First-principles data

formula; space group; system; functional; result
Sr4Ag2Zn intermetallic; R-3m; -; DFT (r2SCAN); "absorption of a small sphere in water (400 to 700 nm) 46 μm²/μm³; absorption of a small sphere in water (700 to 1350 nm) 6.0 μm²/μm³"
BaVWO6 (barium vanadium tungsten oxide); C2; -; r²SCAN+U; site moments (V) 0.80 μB
Na4Sr2GeP4; Cc; -; r²SCAN+rVV10; "field gradient Vzz (Ge) 2.96 ×10²¹ V/m²; field gradient's asymmetry (Ge) 0.95; quadrupole coupling size (Ge) 14.0 MHz; highest NQR line (Ge) 2.16 MHz"
TiFe2Ni9 intermetallic; P4/mmm; -; DFT (r2SCAN); "field gradient Vzz (Ti) 0.07 ×10²¹ V/m²; field gradient's asymmetry (Ti) 0.00; quadrupole coupling size (Ti) 0.392 MHz; highest NQR line (Ti) 0.084 MHz; field gradient Vzz (Fe) -0.05 ×10²¹ V/m²; field gradient's asymmetry (Fe) 0.00"
Ac5Np2O12 (actinium neptunium oxide); P1; Mössbauer hyperfine parameters of 237Np; DFT (r2SCAN); mean isomer shift against NpAl2 -24 mm/s
Sr2Zn3Al4Ge (strontium zinc aluminum germanide); P-4m2; -; DFT (r2SCAN); "unscreened plasma energy of free electrons 4.21 eV; least unscreened plasma energy over polarisations 3.03 eV; lowest plasmon 12.78 eV; plasmonic quality −ε1/ε2 at 633 nm 0.05; sunlight absorbed by an opaque piece 39 %; daylight through a 10 nm film 21 %"
La4SbSe3; I4/mmm; -; r²SCAN+rVV10; states at Fermi level with spin-orbit coupling 0.53 per eV per atom
RbFeBP2O8(OH); P21/c; -; r²SCAN+U; "mean Bader charge (Rb) 0.91 e; mean Bader charge (Fe) 2.06 e; mean Bader charge (H) 0.60 e; mean Bader charge (B) 2.45 e; mean Bader charge (P) 3.89 e; mean Bader charge (O) -1.53 e"
K4TlCe3Se8 (potassium thallium cerium selenide); R-3m; -; r²SCAN+rVV10; net magnetic moment 0.14 μB per atom
MgAg4Zn8 intermetallic; Pmm2; -; DFT (r2SCAN); formation energy 0.00 eV per atom
Ag2ZnGa8; C2/m; -; DFT (r2SCAN); "wavelength (dip in reflectance) 540 nm; reflectance (dip in reflectance) 73 %"
FrY(BH4)4; I41/a; -; DFT (r2SCAN); distance to the next valence band 0.00 eV